{"compound": "a free-standing (001) film of 6 cation layers cut from monoclinic (P21/c) Hf0.5Zr0.5O2", "system": "Hf and Zr in alternate planes, with 4 H2O taken up on each face per 27 Å² cell", "method": "r2SCAN+rVV10", "remark": "not checked against measurements; some molecules are loosely bound and turn easily; sensitive to the arrangement of H", "mean Bader charge of H2O bound to no cations (at the face with the lower vacuum level) [e]": -0.01, "average cation–H2O bond length for H2O coordinated to 1 cation on the lower-vacuum-level face [angstrom]": 2.49, "average H2O Bader charge on the termination with the lower vacuum level (species bound to 1 cation) [e]": -0.02}